Calculated properties

compound	system	theory	remark	result
m-HfO$_2$	(H$_{\mathrm{i}}$–F$_{\mathrm{i}}$) defect complex, spin state with total moment 1 μB for defect charge -1 and 0 μB for defect charge -2, metastable form of the defect at charge -2	DFT-r2SCAN	one charge is never the lowest (negative U); the pair isn't bound at some charges; one charge would lose its carrier to a band; the host also self-traps holes; such values missed their lab check	emission FWHM at 0 K for hole capture in charge state -2 0.43 eV
4H-SiC	V$_{\mathrm{C}}$, at the k site of C, total magnetic moment 0 μ_B for q = 0 and 1 μ_B for q = -1	HISS	one charge is never the lowest (negative U); such values missed their lab check	emission FWHM at 0 K for hole capture in charge state -1 0.42 eV